When LaZr3 in Cmmm is calculated with MACE-MPA-0 (machine-learned potential) (remark: without LO-TO splitting), the highest-frequency Γ mode without LO–TO splitting is 83 cm-1.

When PtSbTe in Pmn2_1 is calculated with MACE-MPA-0 (machine-learned potential), the lowest zone-centre optic mode frequency (negative when imaginary) is 52.90 cm-1.